Crystal; Symmetry; Functional; Remark; Result; expt.
HfPtSn; F-43m; B3LYP; -; ΔH_f -1.12 eV atom⁻¹; -
W; -; HSE06+D3; -; "aggregate shear modulus 194 GPa; E_iso 492 GPa; effective isotropic Poisson ratio 0.270; second-order elastic constant C11 638 GPa; second-order elastic constant C12 216 GPa; second-order elastic constant C13 216 GPa"; shear modulus = 150 GPa (soft), Young's modulus = 407 GPa (bcc, 298 K), Poisson's ratio = 0.28 (wire), C11 = 501 GPa (bcc), C12 = 198 GPa (cubic, single crystal, 293 K)
Cr2O4Si; Fddd; BLYP; -; computed energy gap 1.69 eV; -
wurtzite AlN; P63mc; PBE0; the highest polar mode's; zone-center transverse-optic mode frequency ω_TO 679 1/cm; zone-centre TO phonon = 82.7 meV, or 667 cm⁻¹ (wurtzite)